Simulation summary

crystal; symmetry; case; method; result
FeSbTe4; P2/m; +5.4% shear strain between [010] and [001]; rev-vdW-DF2; "⟨dNN⟩ 2.641 angstrom; distance from tellurium to the closest atom in its first coordination shell 2.570 angstrom; longest Te–X distance (X = first-shell neighbor) 2.607 angstrom"
BiScSe2Te; -; two-dimensional (2D) nanosheet; GGA-PBEsol; "⟨dNN⟩ 2.754 angstrom; vertical height h between the lowest and highest atoms 6.953 angstrom; lattice parameter a 4.053 angstrom; cell length b 7.114 angstrom; ⟨dNN⟩ (Sc site, 6-fold coordination) 2.840 angstrom"